Calculated properties

| crystal | space group | case | theory | result |
|---|---|---|---|---|
| 1T-NbTe2 | - | uniaxial strain ∥ [11-20]: -2.4% | HSE06+D3(BJ) | density of states within about 0.2 eV of the Fermi energy 0.494 states/eV per atom; average band velocity magnitude at EF 5.866 10⁵ m/s; total energy per atom referenced to zero strain 5.334 meV per atom; σ (uniaxial, tension positive) -3.056 GPa |
| C7H8N4Te | #4 | (010)-plane biaxial strain: -3% | HSE06+D3 | V/N 11.0 Å³/atom |
| Zr2Nb2Ge3 | #12 | (001) biaxial strain, ε∥ = +2.25%, ε⊥ = 0 | r2SCAN+SOC | density of states within about 0.2 eV of the Fermi energy 0.419 states/eV per atom |
| B5N3As2 | #8 | - | r2SCAN | calculated smallest direct gap 0.535 eV |
| Ti4MoPt3 | #123 | - | PBEsol | density of states within about 0.2 eV of the Fermi energy 1.085 states/eV per atom |
| Ba2SrSn3O9 | #123 | - | PBEsol | theoretical density 6.904 g/cm^3; mean nearest-neighbour (NN) spacing 2.216 Å; unit-cell edge length a 4.105 Å; cell length c 12.31 Å; average nearest-neighbor distance at the 6-coordinate Sn site 2.052 Å |
| Ni3C | #182 | (10-10)-plane biaxial strain: +2.25% | HSE06 | calculated band gap 0.00 eV |
| CoPt4 | #139 | (001)-plane biaxial strain: +0.8% | EAM (force field) | V/N 14.2 Å³/atom |
| MnFe2SiGe | Pmm2 | - | r2SCAN | V/N 13.3 Å³/atom |
| Mg2ZnCdO4 | #2 | - | SevenNet-0 (machine-learned potential) | formation energy per atom -1.92 eV atom⁻¹ |
| SnGeSe4 | #112 | - | PBEsol | hole effective mass mh* harmonically averaged over directions 0.208 m_e; Hill-averaged shear modulus GH 9.01 GPa; isotropic Young's modulus in the Voigt–Reuss–Hill (VRH) scheme 23.75 GPa; C11 35.01 GPa; C12 6.78 GPa |
| Mg2YAsO6 | #146 | R3 ordering, 54% unlike pairs | MACE-MPA-0 (machine-learned potential) | V/N 11.0 Å³/atom |
| Sr2Cu2GaGe3 | #38 | - | PET-OMAD-S (machine-learned potential) | lowest zone-center optical phonon frequency (negative if imaginary) 47.76 cm^-1 |
| Hg2BeTe3 | #139 | - | MACE-MPA-0 (machine-learned potential) | bulk modulus 31 GPa |
| Sc2MnCuSi4 | #38 | (001)-plane biaxial strain: +1.2% | CHGNet 0.3.0 (machine-learned potential) | total energy per atom referenced to zero strain 2.550 meV per atom; mean in-plane stress σ∥ (positive = tensile) 2.351 GPa |
| MoCd6 | #225 | - | PBEsol | magnetization M 0.02 μB per atom |